compound & space group & functional & result \\
\hline
CoS & C2/m & r2SCAN+rVV10 & ħω_p 2.55 eV; rms electron group velocity at E$_{F}$ 3.11 ×10⁵ m/s; λ × ρ$_{0}$ 25.3 ×10⁻¹⁶ Ω m²; lowest plasma frequency ω$_{p}$ 0.41 eV; ħω_p (max) 3.11 eV; resistivity scaling figure of merit ρλ for the best axis 15.2 ×10⁻¹⁶ Ω m² \\
PdNiY$_{2}$ & P2$_{1}$/m & DFT (r2SCAN) & ħω_p 4.29 eV; rms electron group velocity at E$_{F}$ 4.69 ×10⁵ m/s; λ × ρ$_{0}$ 13.1 ×10⁻¹⁶ Ω m²; lowest plasma frequency ω$_{p}$ 3.29 eV; ħω_p (max) 5.14 eV; resistivity scaling figure of merit ρλ for the best axis 9.30 ×10⁻¹⁶ Ω m² \\
RhAc$_{2}$Cl & R$\bar{3}$m & r2SCAN+rVV10 & ħω_p 2.06 eV; rms electron group velocity at E$_{F}$ 5.21 ×10⁵ m/s; λ × ρ$_{0}$ 62.5 ×10⁻¹⁶ Ω m²; lowest plasma frequency ω$_{p}$ 0.61 eV; ħω_p (max) 2.48 eV; resistivity scaling figure of merit ρλ for the best axis 43.2 ×10⁻¹⁶ Ω m² \\
ScPdAgAu & I-4m2 & DFT (r2SCAN) & ħω_p 4.49 eV; rms electron group velocity at E$_{F}$ 5.79 ×10⁵ m/s; λ × ρ$_{0}$ 15.3 ×10⁻¹⁶ Ω m²; lowest plasma frequency ω$_{p}$ 4.32 eV; ħω_p (max) 4.80 eV; resistivity scaling figure of merit ρλ for the best axis 12.6 ×10⁻¹⁶ Ω m² \\
Pd$_{2}$MoSi$_{3}$ & Pmc2$_{1}$ & DFT (r2SCAN) & ħω_p 3.46 eV; rms electron group velocity at E$_{F}$ 5.03 ×10⁵ m/s; λ × ρ$_{0}$ 22.4 ×10⁻¹⁶ Ω m²; lowest plasma frequency ω$_{p}$ 2.16 eV; ħω_p (max) 3.97 eV; resistivity scaling figure of merit ρλ for the best axis 16.1 ×10⁻¹⁶ Ω m² \\
AlCu$_{2}$Pd$_{6}$ & Fmmm & DFT (r2SCAN) & ħω_p 5.94 eV; rms electron group velocity at E$_{F}$ 7.21 ×10⁵ m/s; λ × ρ$_{0}$ 10.8 ×10⁻¹⁶ Ω m²; lowest plasma frequency ω$_{p}$ 5.85 eV; ħω_p (max) 6.00 eV; resistivity scaling figure of merit ρλ for the best axis 10.2 ×10⁻¹⁶ Ω m² \\
RhCoGe$_{2}$ & Pmc2$_{1}$ & DFT (r2SCAN) & ħω_p 1.25 eV; rms electron group velocity at E$_{F}$ 1.98 ×10⁵ m/s; λ × ρ$_{0}$ 68.2 ×10⁻¹⁶ Ω m²; lowest plasma frequency ω$_{p}$ 0.80 eV; ħω_p (max) 1.66 eV; resistivity scaling figure of merit ρλ for the best axis 40.6 ×10⁻¹⁶ Ω m² \\
In$_{3}$Au$_{4}$Ca$_{2}$ & Cmce & DFT (r2SCAN) & ħω_p 4.49 eV; rms electron group velocity at E$_{F}$ 6.84 ×10⁵ m/s; λ × ρ$_{0}$ 17.9 ×10⁻¹⁶ Ω m²; lowest plasma frequency ω$_{p}$ 4.22 eV; ħω_p (max) 4.67 eV; resistivity scaling figure of merit ρλ for the best axis 16.5 ×10⁻¹⁶ Ω m² \\
Mg$_{3}$La & P6$_{3}$/mmc & DFT (r2SCAN) & ħω_p 2.45 eV; rms electron group velocity at E$_{F}$ 2.66 ×10⁵ m/s; λ × ρ$_{0}$ 23.2 ×10⁻¹⁶ Ω m²; lowest plasma frequency ω$_{p}$ 2.31 eV; ħω_p (max) 2.72 eV; resistivity scaling figure of merit ρλ for the best axis 18.4 ×10⁻¹⁶ Ω m² \\
TiSeS & R3m & r2SCAN+rVV10 & ħω_p 1.35 eV; rms electron group velocity at E$_{F}$ 3.31 ×10⁵ m/s; λ × ρ$_{0}$ 103 ×10⁻¹⁶ Ω m²; lowest plasma frequency ω$_{p}$ 0.45 eV; ħω_p (max) 1.62 eV; resistivity scaling figure of merit ρλ for the best axis 74.9 ×10⁻¹⁶ Ω m² \\
Ta$_{4}$GeSi & P4/mcc & DFT (r2SCAN) & ħω_p 3.25 eV; rms electron group velocity at E$_{F}$ 3.44 ×10⁵ m/s; λ × ρ$_{0}$ 17.5 ×10⁻¹⁶ Ω m²; lowest plasma frequency ω$_{p}$ 3.01 eV; ħω_p (max) 3.68 eV; resistivity scaling figure of merit ρλ for the best axis 14.7 ×10⁻¹⁶ Ω m² \\
Pd$_{5}$Hf$_{4}$Ca & P4/mmm & DFT (r2SCAN) & ħω_p 4.50 eV; rms electron group velocity at E$_{F}$ 4.31 ×10⁵ m/s; λ × ρ$_{0}$ 11.0 ×10⁻¹⁶ Ω m²; lowest plasma frequency ω$_{p}$ 3.54 eV; ħω_p (max) 4.90 eV; resistivity scaling figure of merit ρλ for the best axis 9.53 ×10⁻¹⁶ Ω m² \\
In$_{7}$Mg$_{5}$La & Imm2 & DFT (r2SCAN) & ħω_p 4.67 eV; rms electron group velocity at E$_{F}$ 7.41 ×10⁵ m/s; λ × ρ$_{0}$ 17.7 ×10⁻¹⁶ Ω m²; lowest plasma frequency ω$_{p}$ 4.45 eV; ħω_p (max) 4.85 eV; resistivity scaling figure of merit ρλ for the best axis 16.3 ×10⁻¹⁶ Ω m² \\
Bi$_{2}$Y$_{6}$SbSe$_{3}$ & C2/m & r2SCAN+rVV10 & ħω_p 3.71 eV; rms electron group velocity at E$_{F}$ 5.94 ×10⁵ m/s; λ × ρ$_{0}$ 22.3 ×10⁻¹⁶ Ω m²; lowest plasma frequency ω$_{p}$ 3.46 eV; ħω_p (max) 3.97 eV; resistivity scaling figure of merit ρλ for the best axis 20.2 ×10⁻¹⁶ Ω m² \\
Sr2Rh2Ga & Immm & DFT (r2SCAN) & ħω_p 4.24 eV; rms electron group velocity at E$_{F}$ 5.59 ×10⁵ m/s; λ × ρ$_{0}$ 17.0 ×10⁻¹⁶ Ω m²; lowest plasma frequency ω$_{p}$ 2.90 eV; ħω_p (max) 5.51 eV; resistivity scaling figure of merit ρλ for the best axis 11.1 ×10⁻¹⁶ Ω m² \\
Sn$_{2}$CuPdSr & I$\bar{4}$m2 & DFT (r2SCAN) & ħω_p 5.41 eV; rms electron group velocity at E$_{F}$ 7.61 ×10⁵ m/s; λ × ρ$_{0}$ 13.6 ×10⁻¹⁶ Ω m²; lowest plasma frequency ω$_{p}$ 5.22 eV; ħω_p (max) 5.77 eV; resistivity scaling figure of merit ρλ for the best axis 13.6 ×10⁻¹⁶ Ω m² \\
CoVSc & Imma & DFT (r2SCAN) & ħω_p 3.61 eV; rms electron group velocity at E$_{F}$ 3.10 ×10⁵ m/s; λ × ρ$_{0}$ 12.5 ×10⁻¹⁶ Ω m²; lowest plasma frequency ω$_{p}$ 3.21 eV; ħω_p (max) 4.28 eV; resistivity scaling figure of merit ρλ for the best axis 8.71 ×10⁻¹⁶ Ω m² \\
La3Ag3Ga2 & Cmcm & DFT (r2SCAN) & ħω_p 2.47 eV; rms electron group velocity at E$_{F}$ 2.38 ×10⁵ m/s; λ × ρ$_{0}$ 21.5 ×10⁻¹⁶ Ω m²; lowest plasma frequency ω$_{p}$ 2.21 eV; ħω_p (max) 2.89 eV; resistivity scaling figure of merit ρλ for the best axis 16.5 ×10⁻¹⁶ Ω m² \\
Cu$_{2}$AsS$_{3}$ & Cmc2$_{1}$ & DFT (r2SCAN) & ħω_p 2.38 eV; rms electron group velocity at E$_{F}$ 2.76 ×10⁵ m/s; λ × ρ$_{0}$ 25.2 ×10⁻¹⁶ Ω m²; lowest plasma frequency ω$_{p}$ 1.87 eV; ħω_p (max) 3.02 eV; resistivity scaling figure of merit ρλ for the best axis 16.3 ×10⁻¹⁶ Ω m² \\
IrPdBr$_{6}$ & C2/m & r2SCAN+rVV10 & ħω_p 1.02 eV; rms electron group velocity at E$_{F}$ 1.36 ×10⁵ m/s; λ × ρ$_{0}$ 76.4 ×10⁻¹⁶ Ω m²; lowest plasma frequency ω$_{p}$ 0.37 eV; ħω_p (max) 1.64 eV; resistivity scaling figure of merit ρλ for the best axis 33.9 ×10⁻¹⁶ Ω m² \\
Zr2Ni3P3 & Pnma & DFT (r2SCAN) & ħω_p 2.32 eV; rms electron group velocity at E$_{F}$ 2.52 ×10⁵ m/s; λ × ρ$_{0}$ 24.8 ×10⁻¹⁶ Ω m²; lowest plasma frequency ω$_{p}$ 2.10 eV; ħω_p (max) 2.59 eV; resistivity scaling figure of merit ρλ for the best axis 20.2 ×10⁻¹⁶ Ω m² \\
AgZn3 & Pmmn & DFT (r2SCAN) & ħω_p 8.30 eV; rms electron group velocity at E$_{F}$ 13.4 ×10⁵ m/s; λ × ρ$_{0}$ 9.87 ×10⁻¹⁶ Ω m²; lowest plasma frequency ω$_{p}$ 7.59 eV; ħω_p (max) 8.83 eV; resistivity scaling figure of merit ρλ for the best axis 9.24 ×10⁻¹⁶ Ω m² \\
Ba3PdIn3 & C2/m & DFT (r2SCAN) & ħω_p 2.67 eV; rms electron group velocity at E$_{F}$ 3.54 ×10⁵ m/s; λ × ρ$_{0}$ 27.5 ×10⁻¹⁶ Ω m²; lowest plasma frequency ω$_{p}$ 1.50 eV; ħω_p (max) 3.90 eV; resistivity scaling figure of merit ρλ for the best axis 13.5 ×10⁻¹⁶ Ω m² \\
InHfFe$_{2}$ & Pmma & DFT (r2SCAN) & ħω_p 2.71 eV; rms electron group velocity at E$_{F}$ 3.00 ×10⁵ m/s; λ × ρ$_{0}$ 22.0 ×10⁻¹⁶ Ω m²; lowest plasma frequency ω$_{p}$ 1.20 eV; ħω_p (max) 3.33 eV; resistivity scaling figure of merit ρλ for the best axis 15.2 ×10⁻¹⁶ Ω m² \\
PtNi$_{3}$ & P6$_{3}$/mmc & DFT (r2SCAN) & ħω_p 5.67 eV; rms electron group velocity at E$_{F}$ 4.17 ×10⁵ m/s; λ × ρ$_{0}$ 8.69 ×10⁻¹⁶ Ω m²; lowest plasma frequency ω$_{p}$ 5.66 eV; ħω_p (max) 5.67 eV; resistivity scaling figure of merit ρλ for the best axis 8.62 ×10⁻¹⁶ Ω m² \\
ZnRhZr$_{4}$ & I422 & DFT (r2SCAN) & ħω_p 2.65 eV; rms electron group velocity at E$_{F}$ 2.51 ×10⁵ m/s; λ × ρ$_{0}$ 18.8 ×10⁻¹⁶ Ω m²; lowest plasma frequency ω$_{p}$ 2.30 eV; ħω_p (max) 3.24 eV; resistivity scaling figure of merit ρλ for the best axis 12.7 ×10⁻¹⁶ Ω m² \\
Mg8Ni4B & Fd-3m & DFT (r2SCAN) & ħω_p 3.31 eV; rms electron group velocity at E$_{F}$ 4.86 ×10⁵ m/s; λ × ρ$_{0}$ 22.8 ×10⁻¹⁶ Ω m² \\
Nb2Ni2Pd & P4/mbm & DFT (r2SCAN) & ħω_p 3.59 eV; rms electron group velocity at E$_{F}$ 2.71 ×10⁵ m/s; λ × ρ$_{0}$ 12.0 ×10⁻¹⁶ Ω m²; lowest plasma frequency ω$_{p}$ 3.11 eV; ħω_p (max) 4.39 eV; resistivity scaling figure of merit ρλ for the best axis 7.78 ×10⁻¹⁶ Ω m² \\
BiIrY & P$\bar{6}$2m & DFT (r2SCAN) & ħω_p 2.25 eV; rms electron group velocity at E$_{F}$ 2.76 ×10⁵ m/s; λ × ρ$_{0}$ 33.0 ×10⁻¹⁶ Ω m²; lowest plasma frequency ω$_{p}$ 1.67 eV; ħω_p (max) 3.09 eV; resistivity scaling figure of merit ρλ for the best axis 18.2 ×10⁻¹⁶ Ω m² \\
Y3PdAl5 & P-62m & DFT (r2SCAN) & ħω_p 3.11 eV; rms electron group velocity at E$_{F}$ 5.05 ×10⁵ m/s; λ × ρ$_{0}$ 26.5 ×10⁻¹⁶ Ω m²; lowest plasma frequency ω$_{p}$ 3.04 eV; ħω_p (max) 3.15 eV; resistivity scaling figure of merit ρλ for the best axis 25.6 ×10⁻¹⁶ Ω m² \\
RuCoYB$_{2}$ & I$\bar{4}$m2 & DFT (r2SCAN) & ħω_p 2.68 eV; rms electron group velocity at E$_{F}$ 4.40 ×10⁵ m/s; λ × ρ$_{0}$ 31.1 ×10⁻¹⁶ Ω m²; lowest plasma frequency ω$_{p}$ 1.90 eV; ħω_p (max) 3.00 eV; resistivity scaling figure of merit ρλ for the best axis 25.6 ×10⁻¹⁶ Ω m² \\
ZnSc$_{2}$B$_{6}$ & Pbam & DFT (r2SCAN) & ħω_p 3.64 eV; rms electron group velocity at E$_{F}$ 5.10 ×10⁵ m/s; λ × ρ$_{0}$ 20.5 ×10⁻¹⁶ Ω m²; lowest plasma frequency ω$_{p}$ 2.34 eV; ħω_p (max) 5.37 eV; resistivity scaling figure of merit ρλ for the best axis 10.4 ×10⁻¹⁶ Ω m² \\